Calculations on the reaction O-AsCl2* + H2O → O-AsCl(OH)* + HCl (co-reactant's ligand exchange; following O-H* + AsCl3 → O-AsCl2* + HCl; the grafted As is bonded to one O of the surface) on (101)-oriented alpha-cristobalite SiO₂ with a silanol number of 4.9 OH/nm2 (all single silanols) (simulation box cross-sectional area: 1.63 nm2) with transition-state theory on HSE06-D3(BJ)//r2SCAN+rVV10 with a ωB97M-V cluster correction (remark: r2SCAN+rVV10 missed its lab check on barriers; a higher saddle may lie on the way) yield a log10 of the rate of crossing the barrier in s⁻¹ (from the gas at 1 Torr, per free site, 100 °C) of -2.0, a log10 of the rate of crossing the barrier in s⁻¹ (from the gas at 1 Torr, per free site, 200 °C) of -1.2, a log10 of the rate of crossing the barrier in s⁻¹ (from the gas at 1 Torr, per free site, 300 °C) of -0.7, a log10 of the rate of crossing the barrier in s⁻¹ (from the gas at 1 Torr, per free site, 400 °C) of -0.3, a log10 of the rate constant of crossing the barrier in s⁻¹ (from the adsorbed state, 100 °C) of -0.8 and a log10 of the rate constant of crossing the barrier in s⁻¹ (from the adsorbed state, 200 °C) of 1.9.
Calculations on the etch step (*Ge)SiH3 + H2O(g) → *GeH + SiH3(OH)(g) (H2O breaking the last Si-Ge back bond) on (111) surface of germanium with every outermost atom terminated by a single hydrogen atom (simulation box with 1.25 nm² in-plane area) with transition-state theory on HSE06-D3(BJ)//r2SCAN+rVV10 with a ωB97M-V cluster correction (remark: r2SCAN+rVV10 missed its lab check on barriers) yield a log10 of the rate of crossing the barrier in s⁻¹ (from the gas at 1 Torr, per free site, 25 °C) of -19.5, a log10 of the rate of crossing the barrier in s⁻¹ (from the gas at 1 Torr, per free site, 250 °C) of -10.6 and a log10 of the rate of crossing the barrier in s⁻¹ (from the gas at 1 Torr, per free site, 600 °C) of -5.8.
Calculations on the etch step (*Si)2(*SiBr)SiBr + HF(g) → (*Si)2SiBrF + *SiHBr (HF breaking the Si-Si dimer bond) on Si(100)-(2×1):Br with one Br per dimer atom (simulation box with 1.18 nm² in-plane area) with transition-state theory on RPBE//r2SCAN+rVV10 (remark: r2SCAN+rVV10 missed its lab check on barriers) yield a log10 of the rate of crossing the barrier in s⁻¹ (from the gas at 1 Torr, per free site, 25 °C) of -35.2, a log10 of the rate of crossing the barrier in s⁻¹ (from the gas at 1 Torr, per free site, 250 °C) of -18.8 and a log10 of the rate of crossing the barrier in s⁻¹ (from the gas at 1 Torr, per free site, 600 °C) of -10.0.